Calculated properties

- an isolated pair of neutral Ca and Rh atoms, lowest electronic state found, relative to the separate atoms: scalar-relativistic PBE0 (remark: not checked against measurements) interaction energy (1.2 Å apart) 40.12 eV, interaction energy (1.3 Å apart) 23.53 eV, interaction energy (1.4 Å apart) 13.02 eV, interaction energy (1.5 Å apart) 6.518 eV, interaction energy (1.6 Å apart) 2.623 eV, interaction energy (1.8 Å apart) -0.805 eV
- NiAl(110) with 1.1 Cl per nm² on its terrace, etch step *NiCl + *Cl → NiCl2(g) (the Ni is an adatom, and takes Cl from the terrace), surface area of 0.92 nm² per cell: rev-vdW-DF2//r2SCAN+rVV10 (remark: not checked against measurements; a structure isn't fully relaxed; the saddle may be that of another motion) reverse barrier (from the adsorbed products) 0.16 eV
- clean Cu(111), tricarbonyl(1,3-cyclohexadiene)ruthenium adsorbed, A = 0.88 nm² per cell: optB88-vdW//r2SCAN+rVV10 (remark: not checked against measurements; a lower, reacted state exists) molecular adsorption energy (negative if bound) -0.68 eV
- a free-standing (011) film of 8 cation layers cut from polar orthorhombic (Pca21) HfO2, polar axis c, with 2 × (F⁻ added on the positive face and O replaced by F on the negative face) per 37 Å² cell: PBEsol on r2SCAN+rVV10 geometries (remark: not checked against measurements; it may have no barrier to the lower form; only metastable) vacuum level at the polarization's positive face minus that at its negative face 0.31 eV
- NCCN* → 2 CN* on Ir(211): r2SCAN+rVV10//rev-vdW-DF2 (remark: not checked against measurements) reaction energy (each species adsorbed separately) -1.68 eV
- α-cristobalite SiO2(101) surface with a single-silanol density of 4.9 nm⁻², reaction O-H* + YCp3 → O-Y(C5H5)2* + CpH (first ligand exchange), A = 1.63 nm² per surface cell: transition-state theory on HSE06-D3(BJ)//r2SCAN+rVV10 (remark: r2SCAN+rVV10 missed its lab check on barriers; the products lie above the transition state) log10 of the rate constant of crossing the barrier in s⁻¹ (from the adsorbed state, 100 °C) 4.8, log10 of the rate constant of crossing the barrier in s⁻¹ (from the adsorbed state, 200 °C) 6.5, log10 of the rate constant of crossing the barrier in s⁻¹ (from the adsorbed state, 300 °C) 7.6, log10 of the rate constant of crossing the barrier in s⁻¹ (from the adsorbed state, 400 °C) 8.4
- clean Ru(0001), Mo atom (in Cl3Mo; bonded to 3 Cl, and to 3 Ru of the surface) of the adsorbed product of the step MoCl4* → MoCl3* + Cl* (earlier: MoCl5 dissociates at its bond to Cl), coverage 0.99 × 10¹⁴ cm⁻²: r2SCAN+rVV10 (remark: the product may have lower forms) shortest bond length Mo-Cl 2.36 Å, longest bond length Mo-Cl 2.58 Å, shortest bond length Mo-Ru (to the surface) 2.18 Å, longest bond length Mo-Ru (to the surface) 2.86 Å, height above the adsorbate-free surface's top heavy atom 1.9 Å
- a-GaZnO (Ga:Zn = 1:1), Zn atom (bonded to 4 O; 2.28 Å from the defect) at interstitial H (charge +1; as a hydroxyl; nearest metals Ga at 2.3 Å, Zn at 2.3 Å, Ga at 2.4 Å, Ga at 2.6 Å and Zn at 2.8 Å): HSE06 on r2SCAN geometries (remark: such values missed their lab check; a learned potential made the glass; the sign means little, as η is near 1) quadrupole coupling C_Q of ⁶⁷Zn 16.1 MHz
- the reaction Ti(C6H6)2* → Ti(cyclo[CCHCHCHCHCH])(C6H6)* + H* on Si-terminated C54-TiSi2(111) precovered with 15.4 Si per nm², 1.82 nm² cell: rev-vdW-DF2 (remark: this method missed its lab check on clean surfaces' barriers; the barrier may be too high, as the path starts above the reactants' lowest state; the layer is metastable; the barrier may be too low, as DFT didn't follow the whole path; it binds differently on the clean surface; the clean surface's cell may differ in width) energy of the transition state less that on the clean surface, both relative to the gas -0.21 eV
- H interstitial in amorphous In-Ga-O (In:Ga = 2:1), number of atoms: 180, sample index: 7: r2SCAN + transition-state theory (remark: a learned potential made the glass; not checked against measurements) ratio of the proton's diffusivity to the deuteron's (at 100 °C) 1.6, ratio of the proton's diffusivity to the deuteron's (at 200 °C) 1.6, ratio of the proton's diffusivity to the deuteron's (at 300 °C) 1.6, ratio of the proton's diffusivity to the deuteron's (at 400 °C) 1.6
- gas-phase reaction Mo(CO)5(NCMe) → Mo(CO)4(NCMe) + CO, NCMe: acetonitrile: a collision-limit estimate on PBE0-D3(BJ) (remark: not checked against measurements) log10 of an upper bound on the high-pressure rate constant in s⁻¹ (200 °C) 1.2, log10 of an upper bound on the high-pressure rate constant in s⁻¹ (300 °C) 4.3, log10 of an upper bound on the high-pressure rate constant in s⁻¹ (400 °C) 6.5
- 4H-SiC, Ca-for-Si substitution, quasi-cubic Si site, spin moment 2 μB in charge state 0 and 1 μB in charge state -1: DD-r2SCAN (remark: the spin is unsure; such values missed their lab check) relaxation energy (charge 0, from the geometry of charge -1) 0.41 eV, Huang Rhys factor (charge 0, from the geometry of charge -1) 7.3, effective phonon energy (charge 0, along the 0/-1 configuration coordinate) 48 meV, relaxation energy (charge -1, from the geometry of charge 0) 0.43 eV, Huang Rhys factor (charge -1, from the geometry of charge 0) 7.5, effective phonon energy (charge -1, along the 0/-1 configuration coordinate) 50 meV
- TeCl + Cl⁻ channel of DEA to gaseous TeCl2: ωB97M-V//ωB97X-D3(BJ) (remark: not checked against measurements) thermochemical threshold energy at 0 K -1.08 eV
- non-crystalline La2Si2O7, reaction La-O + H2O → La-OH + H-O of one molecule with one La-O bond, one 2.75 Å bond, chosen for its low-lying saddle point, between the attacked La (bonded to 8 O) and the leaving O (bonded to 1 Si and 2 La, at 92° and 98° to the bond): transition-state theory on r2SCAN+rVV10 (remark: not checked against measurements; a learned potential made the glass; other bonds change too; may be several orders of magnitude too high; the search is unsure in glasses with a metal; rough, as the saddle's unstable mode wasn't resolved; the attacked bond doesn't fully break; the product is barely a minimum; no tunnelling or back reaction) log10 of the rate constant in s⁻¹ (once the molecule is beside the bond, 25 °C) 11.9, log10 of the rate per bond in s⁻¹ (in equilibrium with the gas at 1 bar, 25 °C) 11.9
- shorted metal-ferroelectric-metal structure of Pca2_1 Hf0.5Zr0.5O2(001) with Ti-terminated TiN(111) as top and bottom electrodes, 8 cation planes thick, ordered alloy, rock-salt TiN strained to fit the film, abrupt single-domain model, polarization counted from cubic fluorite, with 1/6 O removed for each outermost cation at its top interface: LDA on r2SCAN+rVV10 geometries (remark: not checked against measurements) energy difference between the polarities (polarized up minus down) 0.15 J/m²
- Nb7P4 (space group C2/m, No. 12), structure optimized with r2SCAN, axes chosen so that a > c > b: LAK + Boltzmann transport with a constant mean free path (remark: the same calculation in r2SCAN missed its lab check) apparent carrier density from the size of the mean Hall coefficient at 295 K 2.46 ×10²² cm⁻³, Hall mobility at 295 K per nm of mean free path 1.19 cm²/(V s)
- N(CH3)3(ads) on Co(0001), in-plane cell area 0.85 nm²: rev-vdW-DF2 work function (1.2 per nm²) 3.95 eV, mean Bader charge per adsorbate (1.2 per nm²) 0.04 e, work function (2.4 per nm²) 3.30 eV, mean Bader charge per adsorbate (2.4 per nm²) 0.00 e
- an extra Ir atom in amorphous Si3N4, charge +3, Fermi level at mid-gap, mean over cells' lowest sites: DD-PBE0 on r2SCAN geometries (remark: not checked against measurements; a learned potential made the glass; charge or spin leaves the guest in some cells; an electronic state is unsure; the guest binds to a flaw of the glass in some cells) solution energy (against a free Ir atom) -1.11 eV
- the reaction Rh(CH2CHCH2)3(g) + 18 N2O(g) → Rh(s) + 9 CO2(g) + 15/2 H2(g) + 18 N2(g): ωB97M(2) with measured sublimation enthalpies (remark: the same calculation in ωB97M-V missed its lab check) reaction enthalpy at 298 K -54.28 eV
- amorphous indium gallium zinc oxide with an atomic ratio of In:Ga:Zn = 4:2:3, O atom (bonded to 1 In, 1 Ga and 1 Zn; 3.03 Å from the defect) at interstitial H (charge -1; as a hydroxyl; nearest metals Zn at 2.7 Å, Ga at 2.7 Å, Zn at 2.7 Å, In at 2.8 Å and In at 3.0 Å): LAK on r2SCAN geometries (remark: such values missed their lab check; a learned potential made the glass; metals trap two of the electrons, and in HSE06 such forms are almost never as stable as charge +1; includes a lasting rearrangement of the glass) quadrupole coupling C_Q of ¹⁷O 4.89 MHz
- Si–O scission by HF2⁻(aq) in the Si(OH)3-OGe(OH)3 cluster representing the oxide of SiGe, 3 additional explicit water molecules, 1 M etchant, associative mechanism: ωB97M-V/SMD//B3LYP-D4 (remark: this method missed its lab check) electronic energy of the product complex relative to the separated reactants -86.4 kJ/mol
- bixbyite In2O3, Rh-for-In substitution, site 8a, first coordination shell 6 × O, average site–O distance 2.18 Å: r²SCAN distance from the Rh atom to its nearest neighbour, O (charge 0) 2.07 Å, displacement of the Rh atom from the lattice site (charge 0) 0.00 Å
- 6R-CaGe2 (space group R-3m, No. 166), cell and coordinates from the r²SCAN meta-GGA: HSE mean Fermi velocity 5.24 ×10⁵ m/s
- polar orthorhombic (Pca21) Hf0.5Zr0.5O2 with La on 3.12% of the cation sites, Al on 3.12% of the cation sites and compensating vacancies on 1.56% of the O sites, stress-free, one quasi-random Hf15Zr15LaAlO63 cell, uniform polarization reversal with the polar and spacer layers swapping roles: r2SCAN+rVV10 mean travel of the anions relative to the cations 0.514 Å, effective charge of an anion over its travel -1.96 e